Calculated properties

1. tetragonal Rh5Ni2 intermetallic (I4/mmm): r²SCAN (remark: doubtful: it includes the strain energy of another functional's geometry) E_f 0.04 eV atom⁻¹